Simulation summary

With r2SCAN, we obtain for LiYS₂ (P2₁2₁2₁) a D_calc of 3.23 g/cm³, a decomposition energy (negative if stable) of 18 meV atom⁻¹ and an atomisation energy per atom of 5.00 eV/atom.
In the lab, ZrBr2 (phase not stated) shows a density of 5 g/cm³. Calculations on zirconium(II) bromide (ZrBr₂) (Pmn2₁) with r2SCAN+rVV10 yield a D_calc of 5.36 g/cm³ and an atomisation energy per atom of 4.48 eV/atom.